Br1 Cl4 I1 Rb2 Se1 (space group I4mm, no. 107) by WC (remark: doubtful: it includes the strain energy of another functional's geometry) => enthalpy of mixing ΔH_mix from the I4/mmm end members Rb₂SeCl₄Br₂ and Rb₂SeCl₄I₂ 3.476 meV/atom